{"formula": "bare Si0.5Ge0.5(100), with buckled dimers (p(2×2))", "case": "surface Ge atom (bonded to 3 Si, and to B of the adsorbate; 0.4 Å below the adsorbate-free surface's top heavy atom) beside reacted BF3 (split into BF2 (on Ge) and F (on Si)), coverage 0.82 per nm²", "xc": "r2SCAN+rVV10", "remark": "one random arrangement of the alloy; other products may be lower", "shortest Ge–Si bond length [angstrom]": 2.40, "maximum Ge–Si bond length [angstrom]": 2.46, "length of the Ge-B bond to the adsorbed species [angstrom]": 2.06}
{"formula": "gas-phase oxidative addition Rh(MeCp) + SiHCl3 → RhH(SiCl3)(MeCp)", "xc": "PW6B95-D3(BJ) on a saddle from the learned potential OrbMol-v2", "remark": "not checked against measurements; DFT didn't confirm this saddle", "electronic energy of the step 2 of 2 transition state on the triplet surface relative to separated reactants [kJ/mol]": -139.4}
{"formula": "monoclinic HfO2", "sg": "P21/c", "case": "complex formed by a S-for-O substitution and a Sc-for-Hf substitution (S_{O}–Sc_{Hf}), charge 0, spin 1/2, on the O site with 3 Hf at a mean 2.08 Å, about C1 symmetry, nucleus: Sc with 6 O at 2.06 to 2.39 Å and 1 S at 2.41 Å, part of the defect, 2.41 Å from the atom with the most spin", "xc": "HSE06", "remark": "this charge is never the stable one", "net spin within the atom's Voronoi cell [electrons]": 0.017, "site-projected net spin of s character (PAW sphere) [electrons]": 0.001, "net p-electron spin within the atom's projector augmented-wave sphere [electrons]": 0.003, "d-projected spin magnetization within the atom's PAW sphere [electrons]": 0.012}
{"formula": "an extra Au atom in amorphous InGaZnO4", "case": "charge +3, Fermi level at mid-gap, mean over cells' lowest sites", "xc": "HSE06 on r2SCAN geometries", "remark": "not checked against measurements; a learned potential made the glass", "insertion energy relative to an isolated Au atom [eV]": -1.87}
{"formula": "ordered Hf0.5Zr0.5O2", "sg": "Pc", "case": "N-for-O substitution (N_{O}), at an O site coordinated by 2 Hf and 2 Zr (mean distance 2.19 Å), magnetic moment 1 μB in charge state +4 and 0 μB in charge state +3", "xc": "HSE06", "remark": "it has rearranged away from the named sites; one charge is never the lowest (negative U)", "(4+/3+) transition level above the valence band [eV]": 1.13, "(4+/3+) transition level below the conduction band [eV]": 4.49}
{"formula": "clean InP(110)", "case": "etch step PF3(g) → F (on 1 In) + PF2 (on 1 P) (PF3 breaking its P-F bond), surface area of 1.47 nm² per cell", "xc": "r2SCAN+rVV10", "remark": "not checked against measurements; the saddle may be that of another motion", "ΔE‡ relative to the adsorbed state [eV]": 0.50, "saddle-point energy relative to the separated reactants [eV]": 0.02, "Eb,rev [eV]": 0.25, "maximum energy climb along the reaction path, from any state to a later one [eV]": 0.50}
{"formula": "reaction SiH4* → SiH3* + H* on Si-terminated IrSi(011) (axes b < a < c) precovered with 2.5 CH2CHCH2 per nm²", "case": "in-plane cell area 1.57 nm²", "xc": "optB88-vdW//rev-vdW-DF2", "remark": "not checked against measurements", "surface reaction energy ΔE, each adsorbate in its own cell [eV]": -1.71}
{"formula": "Zn_Hf point defect close to the interface of amorphous HfO2 on amorphous InGa3Zn2O8", "case": "layer: amorphous HfO2, distance from interface 2: 5.6 Å, bonded atoms: 7 O", "xc": "HISS", "remark": "one site in one model; includes a wider rearrangement of the stack; involves a charge at which the stack's own anions bond to each other; not converged with the cell's size; the same calculation in HSE06 missed its lab check", "ε(+2/0) − E_VBM, a-InGa3Zn2O8 [eV]": 1.35, "ε(0/-2) − E_VBM, a-InGa3Zn2O8 [eV]": 1.88}
{"formula": "regular O atom (as a self-trapping site) near the interface of amorphous HfO2 on amorphous In3GaZn2O8", "case": "layer: amorphous In3GaZn2O8, distance from interface 2: 4.3 Å, bonded atoms: 3 In", "xc": "HISS", "remark": "one site in one model; shallow levels aren't counted", "only stable charge state within the gap of amorphous In3GaZn2O8 [e]": 0.00}
{"formula": "gas-phase protolysis Ni(dmap)2 + CH3OH → Ni(CH3O)(dmap) + Hdmap", "case": "Hdmap: 1-dimethylamino-2-propanol, dmap: 1-dimethylamino-2-propoxide", "xc": "ωB97M-V//ωB97X-D3(BJ) (ωB97X-V for some structures)", "Eckart transmission coefficient κ at 100 °C (highest TS, triplet pathway)": 1, "Eckart transmission coefficient κ at 200 °C (highest TS, triplet pathway)": 1, "Eckart transmission coefficient κ at 300 °C (highest TS, triplet pathway)": 1, "Eckart transmission coefficient κ at 400 °C (highest TS, triplet pathway)": 1}
{"formula": "W(110) with one threefold-site O atom per two top-layer W atoms (2×1 periodicity)", "case": "O atom (in CH3O; bonded to C, and to 3 W of the surface) of the adsorbed product of the step MeOH → OMe* + H* (MeOH dissociates at a bond to H), adsorbed at an areal density of 0.88/nm²", "xc": "PBEsol ΔSCF on r2SCAN+rVV10 geometries", "remark": "its lab check passed, but had no case like this; the product may have lower forms", "O 1s core-level binding energy (CLBE, Fermi-level reference, aligned to one measured peak) [eV]": 532.50}
{"formula": "Sn diffusion along the Σ3(111)[1-10] symmetric tilt GB in fcc Rh", "xc": "PBEsol", "remark": "the same calculation in r2SCAN missed its lab check", "relative energy of substitutional Sn, referenced to the most stable Sn state there [eV]": 0.00, "energy of substitutional Sn paired with an Rh-site vacancy, relative to the lowest-energy Sn state there [eV]": 1.50}
{"formula": "cubic Y2O3", "sg": "Ia-3", "case": "Ca on Y's site, on the Y site with 6 O neighbours at a mean 2.28 Å, net spin 2 μB at charge +1 and 1 μB at charge 0", "xc": "HISS", "remark": "the same atoms are lower as another defect; the host itself traps this carrier about as well; this method missed its lab check", "(1+/0) donor level above the valence band [eV]": 0.90, "(1+/0) donor level below the conduction band [eV]": 5.52}
{"formula": "c-In2O3", "case": "complex formed by a Ga-for-In substitution and a F interstitial defect (Ga_{In}–F_{i}), 0 charge state, spin-1/2, at the In site with 6 O neighbors at an average distance of 2.18 Å, near-C1 symmetry", "xc": "DD-PBE0 on HSE06 geometries", "net unpaired spin on all fluorine atoms combined [electrons]": 0.05, "net unpaired spin on all gallium atoms combined [electrons]": -0.01, "net unpaired spin on all indium atoms combined [electrons]": -0.01, "net unpaired spin on all oxygen atoms combined [electrons]": 0.97}
{"formula": "Si-Si oxidation in Si(OH)3-Si(SiH3)2GeH3 (SiGe model cluster) by H2O2(aq)", "case": "3 additional explicit water molecules, 1 M etchant, stepwise oxidation", "xc": "LC-ωPBE-D3(BJ)/SMD//B3LYP-D4", "remark": "this method missed its lab check; in ωB97M-V/SMD it lies below a neighboring minimum, so is no barrier from that side", "relative Gibbs energy of TS1 (Si-O bond forming and H transfer, 25 °C, separated reactants taken as zero) [kJ/mol]": 71.9}
{"formula": "SiC", "sg": "F-43m", "case": "scandium replacing silicon at the carbon core of the Lomer edge dislocation, Burgers vector 1/2⟨110⟩, line along ⟨110⟩, glide plane (001), core structure: 5/7 ring, one defect per 12.3 Å of line", "xc": "dielectric-dependent r2SCAN hybrid on r2SCAN geometries", "remark": "the same calculation in r2SCAN missed its lab check in Si; the crystal between the cell's cores is strongly sheared", "binding energy to the dislocation in charge state -1 (positive = attractive) [eV]": 2.81}
{"formula": "*HI → *H + *I on Mo(321), I precoverage 6.3 atoms/nm²", "case": "in-plane cell area 1.11 nm²", "xc": "harmonic transition-state theory on optB88-vdW//rev-vdW-DF2", "remark": "the same calculation in rev-vdW-DF2 missed its lab check on clean surfaces' barriers; any barrier to entering the layer is left out", "log10 of the reactive sticking probability at 300 °C, assuming no blocking by the layer": 0.0}
{"formula": "amorphous Ru46W28N26 with one Ru atom replaced by Sn", "case": "unweighted average over sites", "xc": "PBEsol on r2SCAN geometries", "remark": "not checked against measurements; a learned potential made the glass; some hops end in hardly any well; only 1 site gave a value; sites were chosen for an easy hop of the host's atom", "energy barrier for hopping into an adjacent Ru vacancy [eV]": 0.09, "Q − Q_self for the vacancy hop, with Ru as the self-diffusing atom (barrier difference less binding) [eV]": -1.84}
{"formula": "amorphous oxide with a metal composition of In:Ga:Zn = 1:4:1", "case": "O atom (of a hydroxyl; neighbours Ga at 1.91 Å (which has 4 O), Zn at 2.19 Å (4 O), In at 2.37 Å (6 O); H at 0.989 Å; 0.99 Å from the defect) at interstitial H (charge +1; as a hydroxyl; nearest metals Ga at 2.3 Å, Zn at 2.3 Å, Ga at 2.4 Å, Ga at 2.5 Å and In at 2.8 Å)", "xc": "r2SCAN with a full core hole", "remark": "such values missed their lab check; a learned potential made the glass", "O K-edge absorption onset shift relative to the same atom without the defect [eV]": 2.00, "O K-edge absorption centroid shift relative to the same atom without the defect [eV]": 1.00}
{"formula": "splitting of H2* into 2 H* on Si-terminated tetragonal WSi2(112) with Cl precoverage of 9.6 per nm²", "case": "in-plane cell area 1.24 nm²", "xc": "harmonic transition-state theory on r2SCAN+rVV10//rev-vdW-DF2", "remark": "the same calculation in rev-vdW-DF2 missed its lab check on clean surfaces' barriers; a stray imaginary mode, so a lower structure may lie near; the surface itself rearranges; the layer rearranges into a lower form than its reference; the barrier may be far too high, as the path may not begin at the reactant's lowest pose; the saddle has no imaginary mode on a rigid slab; counts from the reactant's rearranged layer; the search may have missed a lower arrangement of the layer; may include a further rebuilding of the surface; DFT didn't follow the whole path", "log10 of the rate constant of the forward reaction in s⁻¹ at 200 °C": 3.3, "log10 of the rate constant of the forward reaction in s⁻¹ at 300 °C": 4.3, "log10 of the rate constant of the forward reaction in s⁻¹ at 400 °C": 5.1}
{"formula": "GaSb", "sg": "F-43m", "case": "PKA on the Ga sublattice, 6.91 eV PKA bonded to 4 Sb, 144-atom supercell, 0 K, recoil along [0.34 0.92 -1], 49° from the direction to a bonded neighbor, impact parameter 1.1 Å relative to the Ga atom 4.2 Å ahead, single trajectory", "xc": "r2SCAN", "remark": "not checked against measurements", "stored energy of the relaxed damage [eV]": 4.08}
{"formula": "a free-standing (101) film of 8 cation layers cut from polar orthorhombic (Pca21) ZrO2", "case": "polar axis c, with 4 H2O taken up on each face and 1 × (H⁺ taken off on the positive face and H⁺ added on the negative face) per 37 Å² cell", "xc": "one-shot HSE06 on r2SCAN+rVV10 orbitals and geometries", "remark": "not checked against measurements; some molecules are loosely bound and turn easily; sensitive to the arrangement of H; the k-mesh can miss a band edge", "EA (bulk band edge, negative polar face) [eV]": 0.28}
{"formula": "amorphous oxide with a metal composition of In:Ga:Zn = 2:3:1", "case": "O atom (bonded to 2 In, 1 Ga and 1 Zn; 3.89 Å from the defect) at interstitial H (charge +1; as a hydroxyl; nearest metals Zn at 2.5 Å, In at 2.7 Å, Zn at 2.7 Å, In at 2.8 Å and Ga at 3.1 Å)", "xc": "HSE06 on r2SCAN geometries", "remark": "such values missed their lab check; a learned potential made the glass; includes a lasting rearrangement of the glass", "C_Q(¹⁷O) [MHz]": 3.82}
{"formula": "the reaction AlH3* + CuI* → AlH3I* + Cu* on Al/Cu-terminated η2-CuAl(001) (axes b < c < a)", "xc": "harmonic transition-state theory on r2SCAN+rVV10//rev-vdW-DF2", "remark": "the same calculation in rev-vdW-DF2 missed its lab check on barriers", "base-10 logarithm of the per-site forward rate constant in s⁻¹ at 200 °C and unit coverages": 3.8, "base-10 logarithm of the per-site forward rate constant in s⁻¹ at 300 °C and unit coverages": 5.2, "base-10 logarithm of the per-site forward rate constant in s⁻¹ at 400 °C and unit coverages": 6.2, "log₁₀(k_−1/s⁻¹), reverse step, per site with θ = 1 for each reacting adsorbate, T = 300 °C": 9.4}
{"formula": "reaction Hf(N(CH3)2)(NH2)(Cp)* → Hf(NH2)(Cp)* + N(CH3)2* on Hf/N-terminated HfN(100)", "xc": "optB88-vdW//rev-vdW-DF2", "remark": "this method puts whole depositions too far uphill", "surface reaction energy ΔE, each adsorbate in its own cell [eV]": 0.43}
{"formula": "bare anatase TiO2(101)", "case": "C atom (bonded to O and 2 C) of intact adsorbed acetone, coverage 0.86 per nm²", "xc": "HSE06 ΔSCF on r2SCAN+rVV10 geometries", "remark": "not checked against measurements; less sure, as electrons probably drifted into a level that the hole pulls down", "core-level C 1s binding-energy shift (relative to C bonded to O and 2 C in gaseous acetone) [eV]": 0.31}
{"formula": "*OCCH2CC(O)O → *CCH2CC(O)O + *O over Ir(100)", "xc": "rev-vdW-DF2", "remark": "not checked against measurements", "surface reaction energy ΔE, each adsorbate in its own cell [eV]": -0.08}
{"formula": "dicobalt hexacarbonyl tert-butylacetylene adsorbed on GaN(0001), with OH on three in four of the top Ga atoms and H2O on the rest", "case": "coverage 0.95 per nm², intact", "xc": "RPBE-D3//r2SCAN+rVV10", "remark": "not checked against measurements; the slab has an unscreened polarization field; the surface is metastable, as it has a lower form", "binding energy to the surface (negative if bound) [eV]": -0.82}
{"formula": "gas-phase insertion Pt(MeCp)(CH3)3 + SiF2 → Pt(SiF2CH3)(MeCp)(CH3)2", "xc": "r2SCAN-D4//ωB97X-D3(BJ)", "remark": "the same calculation in ωB97M-V missed its lab check on activation energies; a far lower saddle may exist", "singlet TS enthalpy relative to isolated reactants (T = 298 K) [kJ/mol]": 70.1}
{"formula": "monoclinic (P21/c) HfO2 with La on 3.12% and Y on 3.12% of cation sites and compensating vacancies on 1.56% of O sites", "case": "fully relaxed, single Hf30LaYO63 SQS", "xc": "r2SCAN", "remark": "not checked against measurements", "pseudocubic short-axis length [angstrom]": 5.136, "second-longest pseudocubic lattice parameter [angstrom]": 5.209, "longest cell edge in the pseudocubic setting [angstrom]": 5.314}
{"formula": "tetragonal GeO2", "case": "complex formed by a Sb-for-Ge substitution and an O vacancy (Sb_{Ge}–V_{O}), most stable configuration of each charge state", "xc": "r2SCAN", "remark": "the pair may not be bound; not checked against measurements", "(3+/1+) transition level above the valence band [eV]": 0.30, "∂(ε(+3/+1) − E_VBM)/∂P [meV/GPa]": -11, "shift per unit pressure of the (+3/+1) trap depth measured from the conduction band edge, EC − ET [meV/GPa]": 62}
{"formula": "TaN(001)/a-HfO2/TaN(001) stack with 4.8 extra O atoms per nm²", "case": "Ta atom (bonded to 1 H at 1.88 Å, 1 O at 2.06 Å and 5 N at 2.11 to 2.40 Å; bonded to the added H; 0.4 Å outside the electrode's outer plane) at H on O's site (1.9 Å into the amorphous HfO2 from the electrode's outer plane) in a stack", "xc": "r2SCAN", "remark": "one small model of the interface; the stack has a lower, rebuilt form; includes a wider rearrangement of the stack; atoms move off their sites", "tantalum net charge from Bader partitioning of the ground-state density [e]": 2.21}